First-principles data

[DFT (r2SCAN)] CuNiTi in #107: mean net atomic charge of Ti from Bader analysis = 1.41 e, mean net atomic charge of Ni from Bader analysis = -0.81 e, mean net atomic charge of Cu from Bader analysis = -0.60 e
[DFT (r2SCAN)] Sn2AlTi5 in #140: mean net atomic charge of Ti from Bader analysis = 0.93 e, mean net atomic charge of Al from Bader analysis = -1.23 e, mean net atomic charge of Sn from Bader analysis = -1.70 e
[DFT (r2SCAN)] NaAl(CN2)2 in Pbcn: mean net atomic charge of Na from Bader analysis = 0.87 e, mean net atomic charge of Al from Bader analysis = 2.56 e, mean net atomic charge of C from Bader analysis = 1.80 e, mean net atomic charge of N from Bader analysis = -1.76 e
[r²SCAN+U] PuUNa2Br8 in #10: mean net atomic charge of Na from Bader analysis = 0.89 e, mean net atomic charge of U from Bader analysis = 2.05 e, mean net atomic charge of Pu from Bader analysis = 1.96 e, mean net atomic charge of Br from Bader analysis = -0.72 e
[DFT (r2SCAN)] Pt3Ni3Sc2 in #47: mean net atomic charge of Sc from Bader analysis = 1.63 e, mean net atomic charge of Ni from Bader analysis = -0.12 e, mean net atomic charge of Pt from Bader analysis = -0.97 e
[r²SCAN+rVV10] BiCdSr2Sb in #36: mean net atomic charge of Sr from Bader analysis = 1.40 e, mean net atomic charge of Cd from Bader analysis = 0.08 e, mean net atomic charge of Bi from Bader analysis = -1.36 e, mean net atomic charge of Sb from Bader analysis = -1.51 e
[r²SCAN+rVV10] YPS4 (yttrium thiophosphate) in #14: mean net atomic charge of Y from Bader analysis = 2.04 e, mean net atomic charge of P from Bader analysis = 1.60 e, mean net atomic charge of S from Bader analysis = -0.91 e
[r²SCAN+rVV10] TeI3Br in #31: mean net atomic charge of Te from Bader analysis = 0.78 e, mean net atomic charge of I from Bader analysis = -0.13 e, mean net atomic charge of Br from Bader analysis = -0.37 e